Computed values

r²SCAN gives LiScRu<sub>2</sub>O<sub>6</sub> in Pmc2<sub>1</sub> a density of states within about 0.4 eV of the Fermi energy of 0.641 states/eV per atom.
r²SCAN gives a neutral Nb vacancy in TiNbGe in P-62m (27-atom cell) a density of states within about 0.4 eV of the Fermi energy of 0.564 states/eV per atom.
MS0 predicts that AlB2-type zirconium boride in P6/mmm has a density of states within about 0.4 eV of the Fermi energy of 0.102 states/eV per atom.
HSE predicts that a neutral Si vacancy in La<sub>2</sub>Zn<sub>4</sub>Al<sub>3</sub>Si in P-4m2 (40-atom cell) has a density of states within about 0.4 eV of the Fermi energy of 0.258 states/eV per atom.
GGA-PBEsol predicts that a Zr substitutional on Sc (13-fold site) in Sc<sub>3</sub>CoAu<sub>2</sub> in P4/mmm (1 in 12) has a density of states within about 0.4 eV of the Fermi energy of 0.776 states/eV per atom, an electron spin polarization in an energy window around E<sub>F</sub> of -0.96 % and a largest single-site spin moment (m<sub>max</sub>) of 0.757 Bohr magnetons.
GGA-PBEsol gives a Zn substitutional on Cu in Mg<sub>4</sub>La<sub>2</sub>PtCu in Amm2 (1 in 4) a density of states within about 0.4 eV of the Fermi energy of 0.616 states/eV per atom.
optPBE-vdW predicts that LaRh<sub>2</sub>CoB in P2/m has a density of states within about 0.4 eV of the Fermi energy of 0.591 states/eV per atom, an electron spin polarization in an energy window around E<sub>F</sub> of -47.26 % and a largest single-site spin moment (m<sub>max</sub>) of 0.685 Bohr magnetons.
rev-vdW-DF2 predicts that Sc<sub>2</sub>TiGa<sub>9</sub> in P4/mmm has a density of states within about 0.4 eV of the Fermi energy of 0.409 states/eV per atom.
r²SCAN+SOC predicts that a neutral Mo vacancy in TaMo<sub>2</sub>CN<sub>2</sub> in P-6m2 (24-atom cell) has a density of states within about 0.4 eV of the Fermi energy of 0.275 states/eV per atom.
optB88-vdW predicts that Mo<sub>2</sub>AlC in R3m has a density of states within about 0.4 eV of the Fermi energy of 0.602 states/eV per atom.
r²SCAN+rVV10 gives a Ru substitutional on Co (site 4 of 7) in Co<sub>7</sub>Ni<sub>2</sub>Cu in P3m1 (14.3% Ru) a density of states within about 0.4 eV of the Fermi energy of 0.816 states/eV per atom, an electron spin polarization in an energy window around E<sub>F</sub> of -44.74 %, a total spin magnetic moment of the cell of 12.53 Bohr magnetons and a largest single-site spin moment (m<sub>max</sub>) of 1.951 Bohr magnetons.
HSEsol gives NbFeB<sub>4</sub> in P6/mmm a density of states within about 0.4 eV of the Fermi energy of 0.232 states/eV per atom.
HSE12s predicts that a Li substitutional on Ag in Sr<sub>7</sub>Ag<sub>3</sub> in P6<sub>3</sub>mc (16.7% Li) has a density of states within about 0.4 eV of the Fermi energy of 0.814 states/eV per atom.
r²SCAN predicts that Ge substituting for Si in HfTa2WSi2 in Fmm2 (1 in 12) has a density of states within about 0.4 eV of the Fermi energy of 0.560 states/eV per atom.
GGA-PBEsol predicts that a neutral interstitial O atom in Ta<sub>2</sub>W<sub>2</sub>VC<sub>5</sub> in I4/mmm (50-atom cell) has a density of states within about 0.4 eV of the Fermi energy of 0.447 states/eV per atom.
BEEF-vdW predicts that a neutral As vacancy in Sc<sub>2</sub>AsSe in P4/mmm (32-atom cell) has a density of states within about 0.4 eV of the Fermi energy of 0.490 states/eV per atom.
HSE predicts that Ni substituting for Cd in CdO in Fm-3m (1 in 16) (remark: doubtful: the average over energy may be far from the value at the Fermi level itself, and can even change the other way) has a density of states within about 0.4 eV of the Fermi energy of 0.012 states/eV per atom.
DFT-LDA predicts that trivanadium tetrasulfide in P6<sub>3</sub>/m has a density of states within about 0.4 eV of the Fermi energy of 0.603 states/eV per atom.
MS2 predicts that D022 niobium trialuminide has a density of states within about 0.4 eV of the Fermi energy of 0.169 states/eV per atom.
r²SCAN+rVV10 gives neutral interstitial Si in Ba<sub>3</sub>Cu<sub>2</sub>Si<sub>4</sub> in C2/m (27-atom cell) a density of states within about 0.4 eV of the Fermi energy of 0.404 states/eV per atom.
DFT-LDA predicts that a Hf substitutional on Sc in YScPt<sub>2</sub> in Fm-3m (1 in 8) has a density of states within about 0.4 eV of the Fermi energy of 0.645 states/eV per atom.
r²SCAN predicts that Br substituting for S in UOS in P4/nmm (1 in 8) (remark: doubtful) has a density of states within about 0.4 eV of the Fermi energy of 0.583 states/eV per atom and an electron spin polarization in an energy window around E<sub>F</sub> of 94.98 %.
r²SCAN+rVV10 predicts that Sr2Pt3Sn in R-3m has a density of states within about 0.4 eV of the Fermi energy of 0.432 states/eV per atom.
rVV10 gives K2NiF4-type SRO214 a density of states within about 0.4 eV of the Fermi energy of 0.477 states/eV per atom.